{"compound": "single interstitial La atom in a-Ta₄N₅", "system": "largest-void insertion with ionic relaxation, mean of the per-site values", "method": "DFT-r2SCAN", "remark": "not checked against measurements; a learned potential made the glass; the glass settled further at some sites", "solution energy relative to bulk La [eV]": -1.00}
{"compound": "bare Co(0001)", "system": "MoO2Cl2 adsorbed on a full inhibitor layer of butanethiol (bound by BuSH → C4H9S* + ½ H2; 6.1 per nm²), less one molecule per cell,, 1.47 nm² cell", "method": "rev-vdW-DF2//r2SCAN+rVV10", "remark": "not checked against measurements", "adsorption energy for molecular (undissociated) adsorption, negative if favourable [eV]": -1.71}